DFT results

| formula | symmetry | theory | remark | formation energy [eV per atom] |
|---|---|---|---|---|
| Zn₄HgCdS₄Se₂ | Cm | r2SCAN | - | -0.79 |
| ScReNi4 | F-43m | MACE-MPA-0 (machine-learned potential) | - | -0.12 |
| Ru₂Ta₂CN | Pm | vdW-DF-cx | doubtful: it includes the strain energy of another functional's geometry | -0.25 |
| La2NiGa | P4/mmm | r2SCAN | - | -0.37 |